Simulation summary

[DFT-r2SCAN] Y3Al5O12 garnet, (100) slab (remark: may be polar): specific surface energy = 2.56 J m⁻²
[BEEF-vdW, on RPBE's structures] Ta3Ru5B2 (P4/mbm), (100) surface: BEEF-vdW adsorption energy of CO = -2.33 eV
[an optimally tuned hybrid with spin-orbit coupling] hexagonal BaSi4O9 (P-6c2, No. 188): computed band-gap energy = 8.04 eV
[G0W0 from r2SCAN] Ba(IO3)2·H2O (C2/c): quasi-particle gap from single-shot GW = 6.29 eV
[DFT-r2SCAN] orthorhombic BiAsS3 (Pnma, No. 62): electronic dielectric constant = 10.76
[r2SCAN+rVV10] Fe6ZnInN2 (C2/m): maximum atomic magnetic moment μ_max = 2.39 μB, magnetic polarization J = 0.00 T, absolute spin polarisation at the Fermi level = 0.00 %, energy gain of the FM state over the most stable alternative spin configuration = -8 meV per magnetic atom
[DFT-r2SCAN] cubic CoNi7 (Fm-3m, No. 225): formation energy from the elements = 0.00 eV atom⁻¹
[r2SCAN+rVV10] Na2HgSnTe4 (I-4), (110) surface: specific surface energy = 0.26 J m⁻²
[DFT-r2SCAN] tetragonal Hf2Co2Ga (P4/mbm, No. 127): K0 = 140 GPa
[r2SCAN+rVV10] orthorhombic NiGeSb (Pbca, No. 61): ρ = 7.94 g/cm³, energy above the convex hull of competing phases = 36 meV atom⁻¹, cohesive energy per atom = 4.08 eV atom⁻¹, Fermi-level density of states = 0.18 per eV per atom
[DFT-r2SCAN] tetragonal HoCo2Si2 (I4/mmm, No. 139), (103) slab, non-spin-polarized: specific surface energy = 1.98 J m⁻²
[r2SCAN+rVV10] Al4SnSb2Te (I-42m): formation energy from the elements = -0.19 eV atom⁻¹
[r2SCAN+rVV10] trigonal Ca2TiN2 (P-3m1, No. 164): modulus of elasticity in shear = 30 GPa, elastic modulus = 81 GPa
[r2SCAN+rVV10] cubic HfZr3BN3 (Pm-3m, No. 221), (100) slab: specific surface energy = 1.83 J m⁻²
[DFT-r2SCAN] tetragonal CsNa3Li12Si4O16 (I4/m, No. 87): net magnetization = 0.00 μB/atom
[DFT-r2SCAN] hexagonal Sn5Ta3O12F (P63/m, No. 176): ρ = 6.15 g/cm³, energy above the convex hull of competing phases = 267 meV atom⁻¹, cohesive energy per atom = 5.65 eV atom⁻¹